Crystal	Symmetry	Method	Rigidity modulus [GPa]	E-modulus [GPa]
A15 Nb3Ga	Pm-3n	DFT-PBEsol	44	121
AuAgAs2Te2	P21	r2SCAN+rVV10	16	42
K5Na2LiSi8	Pbca	DFT (r2SCAN)	8	21
antiperovskite InTi3N	-	DFT-PBEsol	33	93